Computed values

r2SCAN meta-GGA predicts that MnIr3 (Pm-3m) has a rms displacement along one axis at 0 K (Mn) of 0.038 Å and a rms displacement along one axis at 0 K (Ir) of 0.027 Å.

r²SCAN+rVV10 gives ScHBrCl (P63mc) a rms displacement along one axis at 0 K (Sc) of 0.044 Å, a rms displacement along one axis at 0 K (H) of 0.126 Å, a rms displacement along one axis at 0 K (Br) of 0.043 Å and a rms displacement along one axis at 0 K (Cl) of 0.053 Å.